Computed values

PBEsol predicts that V3Co2Pt in P4/mmm (remark: doubtful) has an elastic-constant Debye temperature T$_{D}$ of 457.4 K.